Calculated properties

transition-state theory on optB88-vdW//r²SCAN+rVV10 (no better than guessing on published processes) run on pair of bare W(110) and, as its reference, amorphous SiO2 with 4.1 OH/nm², initial uptake of AlCl3 after the inhibitor aniline (100 Pa; a full layer wherever it stays), precursor pressure at the surface 10 Pa (remark: r2SCAN+rVV10 missed its lab check on sticking probabilities; first steps on ideal surfaces, not a film's selectivity; one patch of a glass that a learned potential made; the reference surface relaxed to a lower form; the slab has a lower form; this approach missed its lab check on selectivity; uptake on SiO2 may be too high; uptake on W(110) may be too high) finished: log10 of the uptake selectivity for W(110) over SiO2 (ratio of rates) at 150 °C = 0.0, log10 of the uptake selectivity for W(110) over SiO2 (ratio of rates) at 250 °C = 0.0, log10 of the uptake selectivity for W(110) over SiO2 (ratio of rates) at 350 °C = 0.0